DFT results

Q: What does DFT-PBEsol give for Pt2Ni3Ge4 [P3m1, #156]?
A: The elastic stiffness constant C33 is 273.8 GPa, the elastic stiffness constant C44 is 53.79 GPa, the ν (Hill average) is 0.359, the aggregate compressional wave velocity V_P is 4.657 km/s, the speed of sound (shear waves, polycrystal) is 2.182 km/s and the Debye temperature from elastic constants is 299.6 K.

Task: estimate the HSEsol result for Mg2FeO4 [Cmmm, #65] (magnetic ordering: UUD).
Answer: maximum atom-resolved spin moment 2.047 μB

Q: What does DFT-PBEsol give for Cd3Hg2ZnTe6 [Cm, #8] ((001) in-plane biaxial strain of +3%)?
A: The volume per atom is 34 Å3/atom.

Q: What does SevenNet-l3i5 (machine-learned potential) give for PdAuSn2 [P-3m1, #164] (at 2 GPa)?
A: The elastic stiffness constant C44 is 23.54 GPa, the ν (Hill average) is 0.413, the aggregate compressional wave velocity V_P is 3.349 km/s, the speed of sound (shear waves, polycrystal) is 1.290 km/s and the Debye temperature from elastic constants is 156.2 K.

Q: What does DFT (LDA) give for UCoAl4 [P-62m, #189]?
A: The mean density of states in a window of roughly ±0.4 eV centred on E_F is 1.266 states/eV per atom, the spin polarization near the Fermi level is 35.71 % and the maximum atom-resolved spin moment is 1.206 μB.

Q: What does DFT-r2SCAN give for PdAuAg2Ga6 [P2, #3]?
A: The E_f is -0.1 eV/atom.

Task: estimate the DFT-r2SCAN result for Pt2Zn4InSi [P-6m2, #187].
Answer: mean density of states in a window of roughly ±0.2 eV centred on E_F 0.172 states/eV per atom

Task: estimate the r2SCAN+rVV10 result for ZrHf2Se4Te2 [P3m1].
Answer: mean density of states in a window of roughly ±0.2 eV centred on E_F 0.141 states/eV per atom

Task: estimate the GW (G₀W₀@r2SCAN) result for Cs2Rb2KCuSb2 [R-3m, #166] ((10-10) in-plane biaxial strain of -2%).
Answer: computed VBM–CBM gap 1.7 eV

Task: estimate the DFT-r2SCAN result for vacancy-ordered double perovskite Rb2PtCl6 ((001) in-plane biaxial strain of +1%).
Answer: D_calc 3.817 g/cm³, average nearest-neighbor distance 2.603 Å, shortest Pt–neighbor distance in the first coordination shell 2.336 Å, first-shell Pt bond distance (max.) 2.336 Å and ε_⊥ (normal to the (001) plane) -0.885 %
As measured, unstrained Rb2PtCl6 (cubic, Fm-3m) has a density of 3.94 g/cm³ (291 K).

Task: estimate the evGW@r2SCAN result for ordered Ba0.5Sr0.5Ca2P2 [C2/m, #12].
Answer: computed direct gap E_g,dir 3.079 eV

Q: What does DFT-HSE06 give for Nb2TaMo [Fm-3m, #225]?
A: The computed VBM–CBM gap is 0.0 eV.

Q: What does DFT-r2SCAN give for CrCo7 [P4/mmm, #123] ((001) in-plane biaxial strain of -1.5%)?
A: The mean density of states in a window of roughly ±0.2 eV centred on E_F is 0.891 states/eV per atom, the spin polarization near the Fermi level is 3.57 % and the maximum atom-resolved spin moment is 2.486 μB.

Task: estimate the TASK result for GeNH6F [R3m] (remark: doubtful).
Answer: hole effective mass m_h* harmonically averaged over directions 6.536 mₑ

Q: What does PBEsol+DMFT give for FePtCuNi2 [Cm, #8] (ordering with R3m symmetry, 20% of pairs unlike)?
A: The computed VBM–CBM gap is 0.0 eV.

Task: estimate the DFT-r2SCAN result for Hf2GaC [R3m, #160].
Answer: E_f -0.8 eV/atom